Computed values

Crystal & Space group & Theory & Theoretical minimum direct energy gap [eV] \\
\hline
SrCaO$_2$ & No. 166 & PBEsol+D3(BJ) & 3.486 \\